DFT results

LaSc5Zn4 (P4/mmm), (110) surface, 7.0 Å film | DFT-HSE06 (remark: doubtful: it includes the strain energy of another functional's geometry) | E_surf: 1.25 J m⁻²
(100)-oriented Ni₅Zn₂As surface (I4/mmm, tetragonal), 3.6 Å thick film | r2SCAN+rVV10 | E_surf: 2.03 J m⁻²
(100)-oriented NaNpCO₅ surface (Pmn2₁, orthorhombic), 4.9 Å thick film | DFT-r2SCAN (remark: doubtful: it includes the strain energy of another functional's geometry) | E_surf: 0.80 J m⁻²
(010)-oriented La₂WN₄ surface (Fddd, orthorhombic), 13.3 Å thick film | r2SCAN+SOC (remark: doubtful: it includes the strain energy of another functional's geometry) | E_surf: 1.39 J m⁻²